| Compound | Symmetry | Functional | Average Bader charge of Eu [e] | Average Bader charge of Co [e] | Average Bader charge of In [e] |
|---|---|---|---|---|---|
| Eu3Co2In15 | P4/mbm | DFT-r2SCAN | 1.22 | -0.53 | -0.17 |